Calculated properties

| compound | case | functional | remark | result |
|---|---|---|---|---|
| Pca2_1 ZrO2 (011) slab in vacuum (8 cation layers) | polar axis c, with 3 HCl taken up on each face per 38 Å² cell | r2SCAN+rVV10 | not checked against measurements; includes the effect of the field from its faces' net charge; it may have no barrier to the lower form; only metastable | surface excess energy per unit area relative to the parent crystal and gaseous HCl at 0 K, averaged over both sides 0.001 J m⁻²; total energy referenced to the bulk monoclinic (P21/c) crystal and isolated HCl molecules at T = 0 K 35.2 meV per cation; ΔE above the lowest-energy configuration found for the same film 64 meV per cation |
| Pca2_1 HfO2 (111) slab in vacuum (3 cation layers) | polar axis c, bare | LDA on r2SCAN+rVV10 geometries | not checked against measurements; includes the effect of the field from its faces' net charge | slab energy in excess of the bulk crystal divided by the total area of both surfaces 1.588 J m⁻²; total energy relative to the bulk m-phase (P21/c) 790.7 meV per cation |
| Pca2_1 Hf0.5Zr0.5O2 (001) slab in vacuum (6 cation layers) | polar axis c, Hf and Zr in alternate planes, at -1.5% biaxial strain, bare, faces named by its polarization as cut | one-shot HSE06 on r2SCAN+rVV10 orbitals and geometries | not checked against measurements; the film left that phase as it relaxed, and what it became depends on the search | surface excess energy per unit area, averaged over both sides and referenced to the equally strained crystal 1.260 J m⁻²; E_rel (ref. bulk m-phase, P21/c, at zero strain) 425.2 meV per cation |